1. amorphous Ga-Zn-O with Ga:Zn = 1:5, O atom (bonded to 1 Ga and 2 Zn; 3.84 Å from the defect) at an O vacancy (charge +2; the missing O was bonded to 4 Zn; nearest metals Zn at 2.3 Å, Zn at 2.7 Å, Zn at 2.8 Å, Zn at 3.4 Å and Zn at 3.7 Å): HSE06 on r²SCAN geometries (remark: such values missed their lab check; a learned potential made the glass) ¹⁷O NMR quadrupolar coupling parameter C_Q 5.70 MHz
2. MoI(ad) + H(ad) → Mo(ad) + HI(ad) on Mo(111): harmonic transition-state theory on r²SCAN+rVV10//rev-vdW-DF2 (remark: the same calculation in rev-vdW-DF2 missed its lab check on barriers) log10 of the forward rate coefficient in s⁻¹ per surface site at 200 °C, for unit coverages of the reactants -15.5, log10 of the forward rate coefficient in s⁻¹ per surface site at 300 °C, for unit coverages of the reactants -10.5, log10 of the forward rate coefficient in s⁻¹ per surface site at 400 °C, for unit coverages of the reactants -7.0, 300 °C reverse rate constant per site at unit coverages, log10(k/s⁻¹) 11.8
3. gaseous bis(1-dimethylamino-2-methyl-2-propoxo)nickel (Ni(dmamp)2), C atom (bonded to 3 H and N; one of 4 alike), isolated molecule: r²SCAN+rVV10 min. C-H bond distance 1.09 angstrom, C-H bond length (max) 1.10 angstrom, C-N bond distance 1.48 angstrom
4. rhodium in Fm-3m, cleavage through a sheet of Be on Rh sites in the (111) plane, 4.0 Be per nm² or 1 per 4 primitive cells of the plane, neutral cell, cut between atomic planes 2.19 Å apart: r2SCAN meta-GGA ideal work of separation (rigid, fully separated) 4.628 J/m²
5. gas-phase ion-pair formation e⁻ + BCl(NEtMe) → B(NEtMe)⁺ + Cl⁻ + e⁻: B2GP-PLYP-D3(BJ)//ωB97X-D3(BJ) (remark: not checked against measurements) reaction threshold energy from thermochemistry at 0 K 8.24 eV
6. CO2/RhAl(110) with mixed Al/Rh termination: r²SCAN+rVV10//rev-vdW-DF2 (remark: the same calculation in rev-vdW-DF2 missed its lab check) Ead (negative = bound) -0.53 eV, energy of formation from H2O(g), CH4(g) and H2(g) 1.79 eV
7. Co substituted for Si at the Σ3 (112)[1-10] STGB in cubic fluorite-type CoSi2, one antisite atom per 1.04 nm²: RPBE (remark: not checked against measurements; the fracture surfaces are metastable) Rice-Wang change in work of separation per antisite atom, with the antisite atom at its most stable site on either fracture surface (negative = embrittling) -0.87 eV
8. the reaction SiH3OC(CF3)(CHC(CF3)(O))* → SiH2OC(CF3)(CHC(CF3)(O))* + H* on Cu(111): r²SCAN+rVV10//rev-vdW-DF2 (remark: not checked against measurements) reaction energy for separately adsorbed reactants and products -0.33 eV
9. zinc oxide, Cr incorporated on the Zn sublattice, charge +2, spin 1, about C3v symmetry, nucleus: O with 1 Cr at 1.79 Å and 3 Zn at 2.11 Å, 1.79 Å from the atom with the most spin: DD-PBE0 on HSE06 geometries isotropic part of the ¹⁷O hyperfine tensor 0.98 MHz, anisotropic ¹⁷O hyperfine coupling constant b (A∥ = a + 2b) 4.41 MHz, eQV_zz/h at the ¹⁷O nucleus -2.35 MHz, net unpaired spin inside the atomic Voronoi polyhedron 0.026 electrons
10. tricarbonyl(2,3-dimethylbutadiene)ruthenium adsorbed on Si(100)-(2×1), with one Cl on each dimer atom, coverage 0.85 per nm², intact: HSE06-D3//r²SCAN+rVV10 (remark: not checked against measurements) energy of adsorption, negative when adsorption is favorable -0.56 eV
11. Ga-substituted wurtzite Al0.83Sc0.17N (8.33% cation-site substitution), stress-free, one quasi-random Al36Sc8Ga4N48 cell, single domain: DFT-LDA (remark: not checked against measurements) second-order elastic constant C11 342 GPa, second-order elastic constant C12 151 GPa, second-order elastic constant C13 130 GPa, second-order elastic constant C33 278 GPa, second-order elastic constant C44 102 GPa
12. CsCl-type IrGa in Pm-3m, r2SCAN structure: HSE06 hybrid DFT ⟨vF⟩ 9.55 ×10⁵ m/s